First-principles data

Pb6STe5 (space group P-1), Cu_i (q = 0), 24-atom cell, from the pure elements by hybrid DFT (HSE06) (remark: doubtful: it includes the strain energy of another functional's geometry) => defect formation energy 1.0 eV
Y6InTe5 (space group C2/m), neutral Te vacancy (site 1 of 3), 36-atom cell, from the pure elements by DFT (r2SCAN) => defect formation energy 4.1 eV
ordered ScP0.5As0.5 (space group R-3m), Va_As (q = 0), 28-atom cell, from the pure elements by DFT (r2SCAN) => defect formation energy 3.2 eV
SnLaSe (space group P4/nmm), Sn_La (q = 0), 24-atom cell, from the pure elements by hybrid DFT (HSE06) (remark: doubtful: it includes the strain energy of another functional's geometry) => defect formation energy 4.6 eV
Sc6InS4 (space group P21/m), neutral In-on-S antisite (site 2 of 2), 44-atom cell, from the pure elements by DFT (r2SCAN) => defect formation energy 4.5 eV
Rh2AsBi (space group P21/c), As_Bi (q = 0), 32-atom cell, from the pure elements by DFT-PBEsol => defect formation energy 0.0 eV
AgRbBr3 (space group I4/m), Va_Ag (q = 0) (site 2 of 2), 30-atom cell, from the pure elements by DFT (LDA) (remark: doubtful: it includes the strain energy of another functional's geometry) => defect formation energy 1.4 eV
GaRhZr4 (space group I422), Rh_Zr (q = 0), 24-atom cell, from the pure elements by SevenNet-0 (machine-learned potential) => defect formation energy 0.0 eV
Ga3Al3NAs5 (space group Pm), neutral Al-on-As antisite (site 1 of 5), 24-atom cell, from the pure elements by optB88-vdW (remark: doubtful: it includes the strain energy of another functional's geometry) => defect formation energy 2.9 eV
SnNi8La3 (space group Cm), Sn_Ni (q = 0) (site 3 of 4), 36-atom cell, from the pure elements by DFT (LDA) (remark: doubtful: it includes the strain energy of another functional's geometry) => defect formation energy 0.0 eV
YLa5Sb6 (space group C2/m), Va_Sb (q = 0) (site 1 of 2), 36-atom cell, from the pure elements by hybrid DFT (HSE06) (remark: doubtful: it includes the strain energy of another functional's geometry) => defect formation energy 3.3 eV
Sn2CuS4 (space group Fd-3m), Va_S (q = 0), 28-atom cell, from the pure elements by PET-OMAD-S (machine-learned potential) => defect formation energy 1.1 eV